monoclinic ZnI<sub>3</sub> in No. 5 by r²SCANh → electronic permittivity 4.16, lowest optical vibration at Γ 29 cm⁻¹, highest vibration at Γ, with the longitudinal shift 198 cm⁻¹